Simulation summary

* adsorbate-free GaAs(110) at an in-plane lattice strain of +3.0%, reaction AsH3(g) → AsH2* + H* (dissociative adsorption; AsH2 goes to the Ga atom and H to the As atom) at two bonded surface atoms (bare Ga and bare As), in-plane supercell area 1.44 nm²: r2SCAN+rVV10 r(As-Ga), bond formed, in the product geometry 2.43 Å, r(H-As), bond formed, in the product geometry 1.51 Å
* CoAl (space group No. 221), [100] tensile test at a constant confining pressure of 4 GPa, other stresses relaxed, stress and strain measured from the hydrostatically compressed state: RPBE true stress σ at a tensile strain of 15% 14.7 GPa, true stress σ at a tensile strain of 17.5% 15.6 GPa, true stress σ at a tensile strain of 20% 16.8 GPa, true stress σ at a tensile strain of 22.5% 18.2 GPa, true stress σ at a tensile strain of 25% 19.9 GPa
* HfO2 (space group No. 137), magnesium dopant on a hafnium site: DFT-HSE06 off-center displacement of Mg (charge state 0) 0.18 Å
* Mo2C (space group No. 60), diffusion of interstitial boron: r2SCAN+rVV10 on rescaled r2SCAN geometries (remark: not checked against measurements) 3D migration energy barrier E_m without zero-point correction 2.84 eV, migration energy E_m for three-dimensional diffusion including r2SCAN ZPE 2.83 eV
* α-Co, cobalt-vacancy-assisted migration of cobalt-site rhenium, path: the lowest for long-range travel: DFT-PBEsol (remark: a rival form or path lies close; the same calculation in RPBE missed its lab check) lowest principal value of the migration dipole tensor, P_saddle − ⟨P_ground⟩ with the ground state averaged over its orientations (positive when it dilates the lattice) -1.7 eV, middle principal value of the elastic dipole difference between the transition state and the orientational average of the ground state, positive for expansion 4.0 eV, largest principal value of the saddle-point elastic dipole tensor relative to the orientationally averaged ground-state dipole tensor (positive for lattice expansion) 7.0 eV
* silicon (100)-(2×1) with a single fluorine on each dimer atom, etch step (*Si)2(*SiF)SiF + F(g) → (*Si)(*SiF)SiF2 + *Si• (F• breaking the Si-Si back bond), 1.18 nm² slab cell: HSE06-D3(BJ)//r2SCAN+rVV10 (remark: not checked against measurements; the path was followed in a higher electronic state) reaction energy from the separated reactants to the product -3.48 eV
* clean wurtzite ZnO(10-10), ordered monolayer of the carboxylic acid C7H5F9O2 (R-COOH → RCOO* + H*, R = 1H,1H,2H,2H-perfluorohexyl, H* on a surface anion), 1-molecule cell, 1.99 molecules/nm²: rev-vdW-DF2 N_gauche in the tails 0 per cell, avg. no. of bonds to substrate 2 per molecule, avg. bond length, adsorbate O to substrate Zn 2.01 Å
* H3PO4-mediated Si–O bond scission in the SiO2 model cluster Si(OH)2F-OSi(OH)3 in water, 1 M etchant, 4 more waters treated explicitly, associative channel: ωB97M-V/SMD//B3LYP-D4 (remark: this method missed its lab check) Gibbs free energy barrier at 25 °C (largest rise from the reactants or any preceding minimum) 61.6 kJ mol⁻¹, decadic logarithm of the Eyring–Polanyi rate per bond in s⁻¹ at 25 °C with etchant at 1 mol dm⁻³ 2.0, Eyring log(k_2/M⁻¹ s⁻¹) per bond at 25 °C and infinite dilution 2.0
* bare InAs(110), C atom (in C2H6In; bonded to 3 H and In; one of 2 alike) of the adsorbed product of the step InMe3 → InMe2* + Me*, coverage 0.64 per nm²: HSE06 ΔSCF on r2SCAN+rVV10 geometries (remark: not checked against measurements; the product may have lower forms) shift in carbon 1s binding energy from that of carbon bonded to 3 H and In in trimethylindium vapour -0.86 eV
* α-cristobalite SiO2(101) with 4.9 single silanols per nm², band of the O-H stretch of hydrogen-bonded OH bonded to Hf and Si (one mode per cell) at the reacting site before the step O-HfCl3* + NH3 → O-HfCl2(NH2)* + HCl (earlier: HfCl4 binds at O-H and loses Cl as HCl), 1.6 nm² cell: r2SCAN+rVV10 (remark: not checked against measurements) out-of-plane IR intensity per cell 0.4 km/mol
* β-Ga2O3 (space group No. 12), antimony dopant on a gallium site, 6-fold O-coordinated Ga site, mean distance 2.00 Å, total magnetic moment 0 μB for q = +2 and 1 μB for q = +1: HISS (remark: one charge is never the lowest (negative U)) configuration-coordinate difference ΔQ between the q = +2 and q = +1 equilibrium geometries 2.13 amu^½ Å, largest atomic displacement between the +2 and +1 charge states 0.20 Å
* 4H-SiC (space group P63mc), N on C's site next to P on C's site, in its lowest form at each charge: DFT-HSE06 (remark: not checked against measurements) formation energy change ΔE_form of the defect in charge state 0 for a -1.5% hydrostatic change in cell volume 231 meV, formation energy change ΔE_form of the defect in charge state 0 for a +1.5% hydrostatic change in cell volume -227 meV, ΔE_form (-2% biaxial strain, (001) plane, q = 0) 570 meV, ΔE_form (+2% biaxial strain, (001) plane, q = 0) -728 meV, formation energy at -1% strain under [100] uniaxial stress relative to the unstrained crystal, charge state 0, energetically most favourable orientation 85 meV, formation energy at +1% strain under [100] uniaxial stress relative to the unstrained crystal, charge state 0, energetically most favourable orientation -147 meV
* amorphous 5:1:6 indium-gallium-zinc oxide, In atom (bonded to 5 O; 2.94 Å from the defect) at an O vacancy holding two H (charge +2; as one H on metal and a hydroxyl; the missing O was bonded to 2 In and 1 Ga; nearest metals Ga at 1.8 Å, In at 2.3 Å, In at 2.4 Å, Zn at 3.4 Å and Zn at 3.7 Å): HSE06 on r2SCAN geometries (remark: such values missed their lab check, which had only other elements; a learned potential made the glass) indium-115 quadrupolar coupling C_Q 180 MHz
* aqueous PAA oxidation of the Si-C bond of Si(OH)F2-CH2SiH3, cluster model of SiC or SiCO, 3 more waters included explicitly, 1 mol dm⁻³ etchant, oxidation proceeds stepwise: ωB97M-V/C-PCM//B3LYP-D4 (remark: this method missed its lab check; probably too high, as this functional overestimates saddles with a long O-O bond) Gibbs free energy barrier at 25 °C (largest rise from the reactants or any preceding minimum) 130.8 kJ mol⁻¹, decadic logarithm of the Eyring–Polanyi rate per bond in s⁻¹ at 25 °C with etchant at 1 mol dm⁻³ -10.1
* bilayer of BiTeBr (Te-Bi-Br from the bottom) in AbC BcA stacking, site letters run upward through the stack, cations lowercase and anions uppercase: optB86b-vdW (remark: not checked against measurements; sensitive to the choice of valence shells) relative energy with respect to AbC AbC stacking 9.33 meV per unit cell, interlayer distance between facing atomic planes 3.130 Å
* a-In-Zn-O (cation ratio In:Zn = 1:5), Zn atom (neighbours O at 1.90, 1.99 and 2.10 Å; H at 1.61 Å; nearest metal Zn at 2.63 Å; 1.61 Å from the defect) at an O vacancy holding one H (charge +1; as H on metal; the missing O was bonded to 1 In and 3 Zn; nearest metals Zn at 2.1 Å, Zn at 2.2 Å, Zn at 2.4 Å, In at 2.4 Å and Zn at 3.1 Å): DFT-r2SCAN (remark: not checked against measurements; a learned potential made the glass; without the cell's charged background, about 0.2 eV higher per unit of positive charge; with the core hole its sign may differ) Zn 1s BE shift (initial state only) vs. mean Zn BE of the defect-free film 0.72 eV, change in the atom's initial-state Zn 1s binding energy on introducing the defect -0.17 eV